DFT results

With rev-vdW-DF2, we obtain for cyclo[C(CHCH2)CHCHCHCHCH]* + * → cyclo[C(CHCH)CHCHCHCHCH]* + H* over Mo(321) (remark: this method missed its lab check) an energy barrier for the surface reaction from the adsorbed initial state of 0.84 eV and a transition-state level on the energy profile, with the gas-phase reactant as zero of -3.08 eV.